{"formula": "Sc2BC2", "sg": "I4/mmm", "xc": "a learned potential, quasi-harmonic to first order, on a structure that the potential relaxed and DFT didn't", "linear thermal expansion coefficient αc at 300 K calculated with a machine learning interatomic potential [ppm/°C]": 3.6}
{"formula": "FeB-type HfSi", "sg": "Pnma", "xc": "a learned potential, quasi-harmonic to first order, on a structure that the potential relaxed and DFT didn't", "linear thermal expansion coefficient αc at 300 K calculated with a machine learning interatomic potential [ppm/°C]": 6.5}